Simulation summary

r2SCAN, without spin-orbit coupling, over all directions gives In$_2$AlN$_3$ in No. 36 an average electron effective mass of 0.15 mₑ. r²SCAN gives LiHgAsO4 in Pnma an average electron effective mass of 0.34 mₑ.